Crystal, Symmetry, Case, Method, Result
LaScSb, I4/mmm, element: F, r2SCAN+rVV10, mean binding energy of fluorine in the interstices 5.76 eV per atom; volumetric strain ΔV/V0 due to filling with F 4.8 %; number of F atoms inserted per formula unit 1; energy of the F-filled structure relative to competing phases 38 meV/atom; average binding energy per inserted F atom 5.76 eV
CoTa, Pm-3m, -, DFT-r2SCAN, maximum atomic magnetic moment μ_max 1.69 μB; magnetic polarization J 0.74 T; Fermi-level spin polarization magnitude 32 %; FM stabilisation energy against the most favourable competing order 48 meV per magnetic atom
F6GaKTl2, C2/m, -, DFT-HSE06, theoretical E_gap 5.5 eV
AgRb2S4Ta, Fddd, -, DFT-PBE, theoretical minimum direct energy gap 2.54 eV
B6Li, Fm-3m, -, DFT-PBE, mean atomic volume 8 A^3/atom
LaLuSe3, Cmcm, -, DFT-HSE06, ΔEf -2.2 eV per atom
GaGeTe, R-3m, -, r2SCAN+rVV10, ΔEf -0.3 eV per atom
L21 Co2SiTi, -, transition: Curie, PBE force theorem, θCW (magnetic force theorem) 570 K; magnon bandwidth from the magnetic force theorem 657 meV; coefficient D of the long-wavelength magnon dispersion ħω ≈ Dq² from the force theorem 392 meV Å²